Calculated properties

HSE06 predicts that intermetallic NiAgIn4 [P4/mmm] has a frequency of the lowest Γ-point optical mode (negative values denote imaginary frequencies) of 69.54 cm⁻¹.
r2SCAN-L predicts that Y2B3C [Imm2] has a V/N of 11 Å^3/atom.